Q: What does ωB97M-V//r2SCAN+rVV10 give for the reaction O-[C6H15Si]* + Ru(EtCp)2 → O-Ru(EtCp)* + [C6H15Si]EtCp (Ru(EtCp)2 = bis(ethylcyclopentadienyl)ruthenium) at a full inhibitor layer of butyl(dimethylamino)dimethylsilane (bound by SiMe2(nBu)(NMe2) + H* → SiC6H15* + C2H7N; 0.7 per nm²) on methylated amorphous SiO2 with 2.8 Si-CH3/nm² and 1.4 OH/nm² (model of SiOCH) (1.45 nm² cell) (remark: not checked against measurements; one patch of a glass that a learned potential made; the slab may have a lower form)?
A: The E(adsorbed products) − E(separated reactants) is 2.67 eV and the net reaction energy with reactants and products at infinite separation is 3.87 eV.